DFT results

HfNiAl4 [Cmcm] / GGA-PBE / average volume per atom 16.0 Å³/atom